DFT results

formula	space group	system	method	remark	result
a-InZnO (In:Zn = 1:5)	-	O atom (bonded to 4 Zn; 3.37 Å from the defect) at two interstitial H from a split H2 (charge 0; as one H on metal and a hydroxyl; the metals nearest to either H are Zn at 1.6 Å, Zn at 2.4 Å, Zn at 2.5 Å, In at 2.6 Å and In at 2.7 Å)	r2SCAN	not checked against measurements; a learned potential made the glass; includes a lasting rearrangement of the glass; with the core hole its sign may differ	initial-state ΔBE(O 1s) vs. the O mean in the defect-free film 0.23 eV; O 1s BE shift (initial state only, same atom, defective minus pristine) 0.09 eV
ZB InP	-	N replacing P, uncharged	r²SCAN + T-matrix	not checked against measurements	ν_res, lowest resonant scattering frequency of phonons, sharp or broad, from phase shifts 2.9 THz
m-HfO2	-	H-In pair (H(i)–In(Hf)), total spin moment of 1 μB in the -1 charge state and 0 μB in the -2 charge state, with a metastable structure in the -2 charge state	r2SCAN	one charge is never the lowest (negative U); the pair isn't bound at some charges; one charge would lose its carrier to a band; from an extrapolated curve; such values missed their lab check	reorganisation energy λ for q = -2, starting at the q = -1 equilibrium geometry 0.37 eV; Huang–Rhys factor for lattice relaxation after the charge-state change -1 → -2, evaluated in charge state -2 7.7
α-cristobalite SiO2(101) surface with a single-silanol density of 4.9 nm⁻²	-	reaction O-MoCl4* + H2O2 → O-MoCl3(OOH)* + HCl (co-reactant's ligand exchange; following O-H* + MoCl5 → O-MoCl4* + HCl; the grafted Mo is bonded to one O of the surface), surface cell area 1.63 nm²	HSE06-D3(BJ)//r²SCAN+rVV10 with a ωB97M-V cluster correction	not checked against measurements; other bonds change too	overall reaction energy, from separated reactants to separated products 0.19 eV; reaction energy from separated reactants to adsorbed products, before desorption -0.18 eV; desorption energy E_des (gaseous product) 0.37 eV
a-InGaZnO (In:Ga:Zn = 3:2:1)	-	O atom (bonded to 2 In and 2 Zn; to 3 In and 2 Zn without the defect; 2.60 Å from the defect) at an O vacancy (charge 0; the missing O was bonded to 1 In, 1 Ga and 1 Zn; nearest metals Zn at 1.6 Å, Ga at 1.6 Å, In at 2.2 Å, Ga at 3.2 Å and Ga at 3.7 Å)	HSE06 on r²SCAN geometries	such values missed their lab check; a learned potential made the glass	¹⁷O C_Q 1.72 MHz
HfZrO4	Cmmm	Sr on Hf's site	HSE06	the host's gap may be too narrow	(2-/+) level relative to the valence band maximum 0.68 eV; (2-/+) level's depth below the conduction band minimum 4.68 eV
a-InGaZnO4 terminated by OH at an areal density of 6.9 nm⁻²	-	band of the Zr-O stretch of OH bonded to In and Zr (one mode per cell) at the reacting site before the step O-ZrCl3* + H2O → O-ZrCl2(OH)* + HCl (earlier: ZrCl4 binds at O-H and loses Cl as HCl), 1.2 nm² supercell	r²SCAN+rVV10	such values missed their lab check in r2SCAN+rVV10; one small patch, and a learned potential made the glass; other bonds also changed, which the equation doesn't show; less sure, as it couples to atoms that were held	band position (harmonic approximation) 586 cm^-1; harmonic band position after H → D exchange 576 cm^-1
amorphous In2O3	-	O atom (neighbours In at 2.13 Å (which has 5 O), In at 2.15 Å (6 O), In at 2.25 Å (5 O), In at 2.35 Å (6 O); 2.44 Å from the defect) at an O vacancy holding one H (charge +1; as H on metal; the missing O was bonded to 4 In; nearest metals In at 2.3 Å, In at 2.4 Å, In at 2.5 Å, In at 2.6 Å and In at 3.5 Å)	LAK ΔSCF on r²SCAN geometries	not checked against measurements; a learned potential made the glass; without the cell's charged background, about 0.2 eV higher per unit of positive charge	O 1s core-level binding energy shift relative to the O average in the defect-free film -0.17 eV
a shorted capacitor of polar (Pca21) HfO2 (001) between Mo(110) electrodes	-	8 cation planes thick, bcc Mo strained to fit the film, abrupt single-domain model, polarization counted from cubic fluorite, with 1/2 O added and 1/2 H added for each outermost cation at its top interface	PBEsol on r²SCAN+rVV10 geometries	not checked against measurements; such voltages were far off in lab checks, mostly with the wrong sign	V_built-in (top-electrode minus bottom-electrode electron barrier, zero electric displacement) -0.25 V
hydroxylated MgO(111) surface (13.1 bridging OH per nm²) after substitution of 6.6 OH per nm² with F	-	reaction OH(surface) + HF(g) → F(surface) + H2O(g), surface unit cell of 0.92 nm²	HSE06//r²SCAN+rVV10	not checked against measurements	integral reaction energy at this coverage, averaged from zero coverage -0.86 eV; mean differential reaction energy over the coverage step from 3.3 per nm² to this coverage -0.79 eV
Ta4N5	I4/m	Ti on Ta's site, rich limits set by the pure elements or spontaneous vacancies, ignoring other compounds	PBEsol on r²SCAN geometries	not checked against measurements	solution energy of Ti under Ta-rich conditions, relative to bulk Ti -1.26 eV; solution energy of Ti under N-rich conditions, relative to bulk Ti -4.10 eV
potassium-doped Hf0.5Zr0.5O2, antipolar orthorhombic phase (Pbca), 6.25% of cation sites doped, 4.69% of oxygen sites vacant as compensation	-	relaxed lattice parameters and positions (zero stress), one Hf15Zr15K2O61 SQS, no configurational averaging	r2SCAN	not checked against measurements	minimum pseudocubic lattice parameter 5.019 Å; pseudocubic lattice parameter b_pc, with a_pc ≤ b_pc ≤ c_pc 5.145 Å; longest pseudocubic lattice constant 5.268 Å
amorphous Ga-Zn oxide (Ga:Zn = 5:1)	-	O atom (neighbours Ga at 1.93 Å (which has 5 O), Ga at 1.94 Å (4 O), Ga at 1.97 Å (3 O), Zn at 2.25 Å (6 O); 2.79 Å from the defect) at an O vacancy holding one H (charge -1; as H on metal; the missing O was bonded to 3 Ga; nearest metals Ga at 1.6 Å, Ga at 1.7 Å, Ga at 2.1 Å, Ga at 3.2 Å and Ga at 3.6 Å)	LAK ΔSCF on r²SCAN geometries	not checked against measurements; a learned potential made the glass; metals trap two of the electrons; without the cell's charged background, about 0.2 eV higher per unit of positive charge	O 1s core-level binding energy shift relative to the O average in the defect-free film 0.20 eV
a 2-atom W cluster on bare hexagonal La2O3(0001)	-	lowest form found, unreacted with the surface	r²SCAN+rVV10	this method missed its lab check	per-atom dissociation energy of the supported cluster into isolated adatoms 1.55 eV; energy to remove one atom from the cluster as an isolated adatom 3.09 eV; per-atom energy with the bulk metal as zero 4.63 eV; average binding energy per atom of the supported cluster, free-atom reference (positive = bound) 3.72 eV
hexagonal ZrB2	P6/mmm	O at an interstitial site, in equilibrium with O2 at 1 bar, compound phases excluded	r²SCAN+rVV10 on rescaled r²SCAN geometries	not checked against measurements	log10 of the oxygen solubility (atoms per host atom) at 100 °C -21.7; log10 of the oxygen solubility (atoms per host atom) at 400 °C -14.2; log10 of the oxygen solubility (atoms per host atom) at 800 °C -10.6
a-InGaZnO (In:Ga:Zn = 5:1:3)	-	O atom (bonded to 2 In and 2 Zn; 2.58 Å from the defect) at interstitial H (charge -1; as H on metal; nearest metals In at 1.8 Å, In at 2.0 Å, Zn at 2.5 Å, Zn at 2.7 Å and In at 2.9 Å)	r2SCAN	such values missed their lab check; a learned potential made the glass; usually not the lowest form at this charge	¹⁷O C_Q -2.12 MHz; EFG asymmetry parameter η 0.74
gas-phase oxidative addition CuCp + SiH2Cl2 → CuH(SiHCl2)Cp	-	-	r²SCAN-D4//ωB97X-D3(BJ)	the same calculation in ωB97M-V missed its lab check on activation energies; part of the path wasn't followed, so the barrier may be higher	enthalpy of the triplet-path transition state relative to the isolated reactants at 298 K 95.0 kJ/mol
CuI on Al/Cu-terminated η2-CuAl(001) (axis setting b < c < a)	-	-	r²SCAN+rVV10//rev-vdW-DF2	the same calculation in rev-vdW-DF2 missed its lab check on binding energies	harmonic-oscillator adsorption free energy at 10 Pa, 200 °C -2.42 eV; harmonic-oscillator adsorption free energy at 10 Pa, 300 °C -2.18 eV; harmonic-oscillator adsorption free energy at 10 Pa, 400 °C -1.94 eV
bare Rh(111) surface	-	Co atom (bonded to 3 C and Co, and to Rh of the surface) of intact adsorbed dicobalt hexacarbonyl tert-butylacetylene, surface concentration Γ = 1.01 nm⁻²	PBEsol ΔSCF on r²SCAN+rVV10 geometries	its lab check passed, but had no case like this; partly dissociated, with a bond stretched by over 18%; its calibration, in a metal, may not carry over; at best metastable, as a reacted form is lower; less sure for a transition metal in a compound	BE(Co 2p3/2) relative to the Fermi edge with single-line experimental calibration 778.75 eV
N on Si's site with added H near the interface of SiO2 on Si0.75Ge0.25(001) strained to Si	-	at a depth of 3.8 Å in the Si0.75Ge0.25 from interface 1	r2SCAN	one site in one model; one charge is only metastable; the passivant doesn't stay bonded at the defect; the same calculation in HSE06 missed its lab check	ε(0/-1) − E_VBM, Si0.75Ge0.25 0.82 eV
wurtzite Al0.67Sc0.33N with Ca on 4.17% of the cation sites and Hf on 4.17% of the cation sites	-	stress-free, one quasi-random Al28Sc16Hf2Ca2N48 cell, single domain	r2SCAN	not checked against measurements	C11 284 GPa; C12 145 GPa; C13 130 GPa; C33 194 GPa; C44 96 GPa
monoclinic ZrO2	-	Mn replacing Zr, total magnetization (μB): 4 for q = -1, 5 for q = -2	DD-r²SCAN	-	mass-weighted displacement ΔQ between charge states -1 and -2 2.79 amu^½ Å; largest atom displacement on changing charge state, -1/-2 0.25 Å
a-Ga2O3	-	Ga atom (bonded to 4 O; 3.60 Å from the defect) at an O vacancy (charge 0; the missing O was bonded to 3 Ga; nearest metals Ga at 1.4 Å, Ga at 1.6 Å, Ga at 2.3 Å, Ga at 3.1 Å and Ga at 3.6 Å)	r2SCAN	not checked against measurements; a learned potential made the glass; with the core hole its sign may differ	initial-state ΔBE(Ga 1s) vs. the Ga mean in the defect-free film 0.15 eV; Ga 1s BE shift (initial state only, same atom, defective minus pristine) 0.00 eV
atomic P adsorbed on Mo/Si-terminated tetragonal MoSi2(110)	-	-	r²SCAN+rVV10//rev-vdW-DF2	the same calculation in rev-vdW-DF2 missed its lab check	formation energy with PH3(g) and H2(g) as reference states -1.82 eV
a-InGaO (In:Ga = 1:1)	-	O atom (bonded to 2 In and 1 Ga; 2.68 Å from the defect) at an O vacancy holding one H (charge -1; as H on metal; the missing O was bonded to 1 In and 2 Ga; nearest metals Ga at 1.7 Å, In at 2.0 Å, Ga at 3.0 Å, Ga at 3.5 Å and Ga at 3.5 Å)	r2SCAN	such values missed their lab check; a learned potential made the glass; it may ionize in a larger cell; metals trap two of the electrons, and in HSE06 such forms are almost never as stable as charge +1; includes a lasting rearrangement of the glass	¹⁷O C_Q 4.76 MHz; EFG asymmetry parameter η 0.46
amorphous ZrO2 between TiN(001) electrodes with 5.2 more O per nm²	-	Ti atom (bonded to 5 N at 1.92 to 2.14 Å; 2.2 Å from the defect's centre; 0.3 Å into the electrode from the electrode's outer plane) at an O vacancy (1.9 Å into the amorphous ZrO2 from the electrode's outer plane) in a stack	PBEsol ΔSCF on r²SCAN geometries	atoms' shifts narrowly missed their lab check; one small model of the interface; a lower structure may be missing	Ti 2p3/2 XPS peak position in binding energy (E_F = 0, calibrated to one measured peak) 455.66 eV; Ti 2p BE shift vs. the mean BE inside the defect-free electrode 0.13 eV; Ti 2p core-level shift in the initial-state approximation, relative to the average for atoms inside the electrode in the absence of the defect 0.09 eV; Ti 2p final-state shift vs. the mean peak position in the electrode interior in the absence of the defect 0.04 eV
orthorhombic Lu7Pd2Te2	Imm2	r2SCAN-relaxed structure, a < c < b	HSE06 + Boltzmann transport with a constant mean free path	not checked against measurements	transverse ordinary magnetoresistance Δρ/ρ_0 (three-axis mean, B × mean free path = 100 T·nm) 2.2 %; transverse ordinary magnetoresistance Δρ/ρ_0 (three-axis mean, B × mean free path = 1000 T·nm) 80 %; orbital Δρ_∥/ρ_0 averaged over three axes at Bℓ = 100 T·nm 1.0 %; orbital Δρ_∥/ρ_0 averaged over three axes at Bℓ = 1000 T·nm 30 %
wurtzite GaN	P6_3mc	Mg-B pair (Mg(Ga)–B(Ga)), charge 0, spin 1/2, about C1 symmetry, nucleus: Mg with 4 N at 2.03 to 2.13 Å, part of the defect, 3.81 Å from the atom with the most spin	PBEsol on HSE06 geometries	-	²⁵Mg quadrupolar coupling constant C_Q 4.46 MHz; integrated spin magnetization in the atom's Voronoi volume 0.000 electrons
the reaction HCOOH* → HCOO* + H* on Ru(0001) precovered with 5.9 CH3 per nm²	-	1.02 nm² cell	harmonic transition-state theory on RPBE//rev-vdW-DF2	-	200 °C forward rate constant, log10(k/s⁻¹) 12.1; 300 °C forward rate constant, log10(k/s⁻¹) 12.3; 400 °C forward rate constant, log10(k/s⁻¹) 12.5; log10 of the reverse rate constant in s⁻¹ at 300 °C, per site at unit coverages 2.5
a-InGaO (In:Ga = 2:1)	-	In atom (bonded to 5 O; 3.66 Å from the defect) at interstitial H (charge -1; as a hydroxyl; nearest metals In at 2.5 Å, In at 2.7 Å, In at 2.7 Å, In at 2.7 Å and In at 2.8 Å)	HSE06 on r²SCAN geometries	such values missed their lab check, which had only other elements; a learned potential made the glass; metals trap two of the electrons, and in HSE06 such forms are almost never as stable as charge +1; includes a lasting rearrangement of the glass; the sign means little, as η is near 1	¹¹⁵In quadrupole coupling C_Q (eQV_zz/h) -206 MHz
the first transition state in the aqueous cleavage of the Si-N bond of Si(NHSiH3)2(OH)-NHSiH3 (a cluster model of silicon nitride) by HO2⁻ (keeping its O-O bond)	-	3 further explicit waters, etchant at 1 mol/L, associative path; at this point: Si-O forms	B3LYP-D4/C-PCM	-	Si–N(leaving group) distance 1.723 Å; magnitude of the unstable-mode frequency 111 cm^-1; incipient Si–O bond length 2.363 Å; forming bond–leaving group bond angle 82 °
amorphous In-Ga-Zn oxide (In:Ga:Zn = 1:3:2)	-	Ga atom (neighbours O at 1.81, 1.82 and 1.86 Å; H at 1.67 Å; nearest metal Zn at 2.85 Å; 1.67 Å from the defect) at an O vacancy holding one H (charge +1; as H on metal; the missing O was bonded to 2 Ga and 1 Zn; nearest metals Ga at 1.8 Å, Ga at 1.9 Å, Zn at 2.2 Å, Ga at 2.9 Å and Zn at 3.4 Å)	HSE06 ΔSCF on r²SCAN geometries	not checked against measurements; a learned potential made the glass; without the cell's charged background, about 0.2 eV higher per unit of positive charge	Ga 2p core-level binding energy shift relative to the Ga average in the defect-free film 0.65 eV